First-principles data

diamond cubic Si, substitutional C complexed with substitutional Te, charge +1, C3v symmetry, local vibrational mode: the only one, 2-fold degenerate; RPBE at r²SCAN's lattice; harmonic wavenumber (64-site cell, one k-point) 713 cm-1